DFT results

PET-OMAD-S (machine-learned potential) run on SrLaN4 (C2) (remark: without LO-TO splitting) finished: ω_max(Γ) = 1484 1/cm